* Li8Mn3Hf4O15 [Cm]: r2SCAN+U maximum local moment m_max 3.93 Bohr magnetons, magnetisation μ0M 0.00 T, magnetic energy difference ΔE = E_other − EFM (lowest-energy other order) -182 meV per magnetic atom
* orthorhombic CrTiO4 [#65], double counting: following, bands: r2scan, kelvin: 600: r2SCAN+DMFT at 600 K magnetic-ion contribution to the states at the poorer edge of that gap 0.00 %
* PbGe3Se4 [Pm-3m]: r2SCAN+rVV10 compression modulus 61 GPa
* tetragonal CaPbCu2F8 [#124], double counting: following, bands: r2scan, kelvin: 600: r2SCAN+DMFT at 600 K relative DMFT spectral weight of the magnetic ions at the poorer gap edge (taken as 0 for no gap or a gap set by a wide band) 3 %
* tetragonal Fe3Ti2N3 [#139], double counting: fixed, bands: pbesol, kelvin: 600: PBEsol+DMFT at 600 K with a fixed double counting relative DMFT spectral weight of the magnetic ions at the poorer gap edge (taken as 0 for no gap or a gap set by a wide band) 0.00 %, average long-lived magnetic moment of the Fe atoms from DMFT 1.72 Bohr magnetons
* orthorhombic Ni2Rh2O5 [#32]: r2SCAN+U volume per atom 10.1 A^3/atom
* Cu2IrO5 [P1]: r2SCAN meta-GGA net magnetization 0.11 μB per atom
* cadmium chromium sulfide thiospinel: HSE06 hybrid DFT calculated band-gap energy 1.98 eV; vs observed: optical gap = 1.57 eV (spinel, absorption edge)
* monoclinic K2AgCuF6 [#14]: r2SCAN+U+rVV10 maximum local moment m_max 0.80 Bohr magnetons, magnetisation μ0M 0.00 T, magnetic energy difference ΔE = E_other − EFM (lowest-energy other order) -52 meV per magnetic atom
* orthorhombic Sr2Au2BiAs [#51]: r2SCAN+rVV10 D_calc 8.78 g/cm3, energy above the lowest-energy combination of other phases 18 meV per atom, cohesive energy Ec 3.78 eV/atom, density of states at the Fermi level 0.03 per eV per atom
* Ni2InAlO5 [C2/m]: r2SCAN+U (remark: the magnetic order is undecided) maximum local moment m_max 1.70 Bohr magnetons, magnetisation μ0M 0.12 T, magnetic energy difference ΔE = E_other − EFM (lowest-energy other order) -48 meV per magnetic atom
* hexagonal ScZn2 [#194], (21-30) surface: r2SCAN meta-GGA WF 3.88 eV